Computed values

According to HSE06+D3(BJ), ordered Mo0.75W0.25S2 (Imm2) has an electron effective mass m* of 0.57 m0.

According to DFT-LDA, Mg2SnCdS4 (C2/m) has an electron effective mass m* of 0.30 m0.

At the r²SCAN level, CsPtO6I (P312) shows an electron effective mass m* of 1.61 m0.

According to DFT-LDA, C12H12S4 (P21/c) (at 2 GPa) has an electron effective mass m* of 6.78 m0.

According to rVV10, C12H14N2O2Te4 (P21/c) has an electron effective mass m* of 2.09 m0.

At the HSE level, orthorhombic BeSiN2 (Pna21) (-1.5% biaxial strain in the (001) plane) shows an electron effective mass m* of 0.45 m0.

At the GGA-PBEsol level, Cs2InBiBr6 (Fm-3m) shows an electron effective mass m* of 0.08 m0.

At the r²SCAN level, ScNaSnS4 (Imma) shows an electron effective mass m* of 0.26 m0.

According to rev-vdW-DF2, Ca2CN2H2 (P-3m1) (on the lattice of Sr2CN2H2) has an electron effective mass m* of 0.95 m0.

At the r²SCAN level, SnSc2Se2Te2 (Imm2) shows an electron effective mass m* of 0.52 m0.

At the DFT-LDA level, MgGeAs2 (I-42d) (+1.2% biaxial strain in the (100) plane) shows an electron effective mass m* of 0.05 m0.

At the HSE level, Cs2KYBr6 (Fm-3m) (+3.6% biaxial strain in the (001) plane, other dimensions held) shows an electron effective mass m* of 0.39 m0.

At the GLLB-SC level, NaAg2AlF6 (Fm-3m) (at 3 GPa) shows an electron effective mass m* of 0.55 m0.

According to GGA-PBEsol, Ba2TiSnO6 (Fm-3m) has an electron effective mass m* of 0.47 m0.

At the r²SCAN level, Mg2Ga2O5 (P63/mmc) shows an electron effective mass m* of 0.29 m0.

At the DFT-LDA level, InAu3O6 (P-1) (remark: doubtful) shows an electron effective mass m* of 0.82 m0.

According to GGA-PBEsol, RbCrS2O8 (P-3) (+1.2% shear strain between [0001] and [1-100]) (remark: doubtful) has an electron effective mass m* of 6.44 m0.

According to r²SCAN, GaAl4As2Sb3 (I-4m2) (-1.5% biaxial strain in the (001) plane, other dimensions held) (remark: doubtful) has an electron effective mass m* of 0.28 m0.

According to WC, BaSrYFeO6 (F-43m) (remark: doubtful: the gap is so narrow that the bands may be inverted) has an electron effective mass m* of 0.79 m0.

At the TASK level, YLiO2 (P63/mmc) shows an electron effective mass m* of 0.60 m0.

At the HSE level, ScAg3As2O8 (C2/m) (+2.4% biaxial strain in the (100) plane) shows an electron effective mass m* of 0.40 m0.

At the HSE level, Li3NbO4 (P2/c) shows an electron effective mass m* of 1.54 m0.

According to r2SCAN+D3(BJ), C6H5NO3 (P21/m) (at 2 GPa) has an electron effective mass m* of 1.68 m0.

At the vdW-DF2 level, HfSn2S2Se4 (P3m1) shows an electron effective mass m* of 0.51 m0.

At the optB86b-vdW level, TiSi3O8 (P2/m) (remark: doubtful) shows an electron effective mass m* of 1.14 m0.

According to GGA-PBEsol, 2H beta-CuCNS (-3% uniaxial strain along [11-20]) has an electron effective mass m* of 0.76 m0.

At the HSE level, Ga2Si2S7 (C2/m) shows an electron effective mass m* of 0.61 m0.

According to rMGGAC, WMo2Se6 (P-6m2) (remark: doubtful) has an electron effective mass m* of 0.61 m0.

At the r²SCAN level, Ga2SSe2 (Cc) shows an electron effective mass m* of 0.21 m0.

According to TASK, pseudobrookite-type Al2TiO5 (+1% uniaxial strain along [001]) has an electron effective mass m* of 2.52 m0.

According to r2SCAN+D3(BJ), ordered Ti0.75Zr0.25S2 (R-3m) has an electron effective mass m* of 0.53 m0.

At the DFT-LDA level, PbHgS2 (P3m1) (at 2 GPa) shows an electron effective mass m* of 0.34 m0.